Calculated properties

With rev-vdW-DF2, we obtain for Cl substituting for S (site 3 of 3) in W2S3Te in R3m (8.33% Cl) a calculated largest E_g near the Fermi energy of 0.656 eV and a calculated highest occupied to lowest unoccupied eigenvalue gap of 0.000 eV.
Experiment gives undoped Si3N4 (amorphous) a band gap of 5.0 eV (stoichiometric). Calculations on a neutral Si vacancy in beta-Si3N4 in P63/m (28-atom cell) with GGA-PBEsol (remark: doubtful: the moment doesn't fit the electron count, so bands are partly filled on this k-mesh) yield a calculated largest E_g near the Fermi energy of 3.479 eV and a calculated highest occupied to lowest unoccupied eigenvalue gap of 0.000 eV.
In the lab, undoped AlN (P63mc) shows a band gap of 6.1 eV. With r2SCAN meta-GGA, we obtain for an In_Al center in AlN (1 in 24) a calculated largest E_g near the Fermi energy of 4.409 eV and a calculated highest occupied to lowest unoccupied eigenvalue gap of 4.409 eV.
With HSE06 hybrid DFT, we obtain for a Mg_In center in AgInPCl in Cm (under +4.5% of biaxial strain in the (10-10) plane (on the ordered crystal's own axes), 11.1% Mg) a calculated largest E_g near the Fermi energy of 0.997 eV, a calculated highest occupied to lowest unoccupied eigenvalue gap of 0.000 eV and a largest on-site spin moment of 0.114 μ_B.
Calculations on InI in Cmcm with DFT-LDA yield a calculated largest E_g near the Fermi energy of 0.982 eV and a calculated highest occupied to lowest unoccupied eigenvalue gap of 0.982 eV.
With r²SCANh, we obtain for a neutral V_S center in hexagonal La2O2S (30-atom cell) a calculated largest E_g near the Fermi energy of 2.876 eV and a calculated highest occupied to lowest unoccupied eigenvalue gap of 0.951 eV.
With HSE06@PBE, we obtain for thenardite (Na2SO4) in Fddd a calculated largest E_g near the Fermi energy of 6.737 eV and a calculated highest occupied to lowest unoccupied eigenvalue gap of 6.737 eV.
Calculations on a Bi_Si center in β-Y2Si2O7 (1 in 6) with HSE06@PBE yield a calculated largest E_g near the Fermi energy of 3.138 eV, a calculated highest occupied to lowest unoccupied eigenvalue gap of 1.703 eV, a total spin magnetic moment of the cell of 1 μ_B and a largest on-site spin moment of 0.214 μ_B.
Calculations on a Ta_Sn center (site 2 of 2) in ordered Sn0.75Ge0.25O2 in Immm (1 in 6) with GGA-PBE yield a calculated largest E_g near the Fermi energy of 0.733 eV and a calculated highest occupied to lowest unoccupied eigenvalue gap of 0.000 eV.
In experiments on SiC (F-43m), the band gap is 2.2 eV (3C, 298 K). Calculations on zinc-blende SiC with PBE0 yield a calculated largest E_g near the Fermi energy of 2.997 eV and a calculated highest occupied to lowest unoccupied eigenvalue gap of 2.997 eV.
Calculations on an In_Si center in MgZnSiO4 in Imma (1 in 8) with HSE06+D3(BJ) yield a calculated largest E_g near the Fermi energy of 4.173 eV, a calculated highest occupied to lowest unoccupied eigenvalue gap of 0.000 eV, a total spin magnetic moment of the cell of 0.987 μ_B and a largest on-site spin moment of 0.068 μ_B.
With revPBE, we obtain for a neutral Li_i center in In2GaAlO6 in R3 (40-atom cell) a calculated largest E_g near the Fermi energy of 2.032 eV and a calculated highest occupied to lowest unoccupied eigenvalue gap of 0.000 eV.